Computed values

[PW91] Co [Fm-3m], (111) surface, 12.2 Å film: calculated VBM–CBM gap = 0.00 eV; vs expt.: bulk Co (A1, Fm-3m): band gap 0 eV (metallic, no gap)
[DFT (LDA)] GaAlN2(11-20) surface [P3m1, trigonal], 9.5 Å film (remark: doubtful: it includes the strain energy of another functional's geometry): E_surf = 2.20 J/m^2